Calculated properties

At the PBE0-D3(BJ)//ωB97X-D3(BJ) level, gaseous CoF4⁺ (septet, cation of: cobalt tetrafluoride) (remark: the triplet is spin-contaminated, so the true gap may differ much; a ground state's spin is unsure) shows an electronic energy of the triplet relative to the septet of 0.34 eV.